Calculated properties

BiCdSe2Br (space group Pnma, No. 62)
functional: r²SCAN + SOC
SOC-induced valence-band spin splitting: 0.00 meV
spin-splitting coefficient αVB: 0.00 eV Å
conduction-band spin splitting Δc: 0.00 meV
conduction-band spin-splitting coefficient α: 0.00 eV Å

Y6Sb3PSe2 (space group C2/m, No. 12)
functional: r²SCAN+rVV10
per-atom electron population of the occupied Y(4d) states: 2.0
per-atom electron population of the occupied Sb(5s) states: 1.5
barycentre of the filled part of the Sb 5s band referenced to the Fermi energy: -9.71 eV
per-atom electron population of the occupied Sb(5p) states: 3.9
barycentre of the filled part of the Sb 5p band referenced to the Fermi energy: -2.77 eV
per-atom electron population of the occupied P(3p) states: 4.0

SrPtBi2 (space group Cmmm, No. 65)
functional: r²SCAN+rVV10
mean atoms-in-molecules (AIM) charge on Sr: 1.40 e
mean atoms-in-molecules (AIM) charge on Pt: -1.03 e
mean atoms-in-molecules (AIM) charge on Bi: -0.18 e

KZnPuTe3 (space group Cmcm, No. 63)
functional: r²SCAN+rVV10
m(Pu): 4.97 Bohr magnetons